| compound | system | theory | remark | quadrupole coupling C_Q of ¹⁷O [MHz] |
|---|---|---|---|---|
| amorphous phase of InGaZnO4 (270 K/ps quench) | O atom (bonded to 3 In at 2.01 to 2.08 Å), defect-free, melt-quenched sample 2 | LAK on r²SCAN geometries | such values missed their lab check; a learned potential made the glass | 5.18 |